Computed values

Compound & Space group & System & Functional & net spin moment [Bohr magnetons per atom] & expt. \\
\hline
monoclinic chromium(II) pyrophosphate (Cr$_2$P$_2$O$_7$) & C2/m & - & DFT (LDA) & 0.73 & - \\
Ca2RhZnO6 & C2/m & - & DFT (LDA) & 0.20 & - \\
tetragonal TiFe$_2$Al & P4/mmm & - & vdW-DF2 & 0.07 & TiFe2Al (phase not stated): saturation moment per atom 0.0275 μB (4.2 K) \\
tetragonal MnCo$_2$Ni$_9$ & P4/mmm & pressure: 4 GPa & DFT-r2SCAN & 1.18 & - \\